Computed values

When Al1 Ti1 (#123) (L1_0 phase, triaxial tension with equal principal stresses) is calculated with DFT-r2SCAN (remark: run without spin, though a magnetic state lies lower at the highest stress), the shortest Ti-Al distance (among the unstrained crystal's neighbours, at the highest stress) is 3.3 Å, the longest Ti-Al distance (among the unstrained crystal's neighbours, at the highest stress) is 3.30 Å, the shortest Ti-Ti distance (among the unstrained crystal's neighbours, at the highest stress) is 3.25 Å, the longest Ti-Ti distance (among the unstrained crystal's neighbours, at the highest stress) is 3.25 Å, the shortest Al-Al distance (among the unstrained crystal's neighbours, at the highest stress) is 3.25 Å and the longest Al-Al distance (among the unstrained crystal's neighbours, at the highest stress) is 3.25 Å.